DFT results

| compound | space group | system | functional | remark | result |
|---|---|---|---|---|---|
| Fe₃Co₂ | - | (0001) slab, about 8 Å thick ({111} on the underlying cubic axes), with Ni for the outermost Co | DFT (r2SCAN) | - | electronic density of states near the Fermi level (within about 0.2 eV) 0.702 states/eV per atom; spin polarization near the Fermi level -57.43 %; highest spin magnetic moment among all atomic sites 3.016 Bohr magnetons |
| W2Mo | P-3m1 | neutral Mo-on-W antisite, 27-atom cell, Mo-rich | DFT (r2SCAN) | doubtful: it includes the strain energy of another functional's geometry | defect formation enthalpy ΔHf 0.02 eV |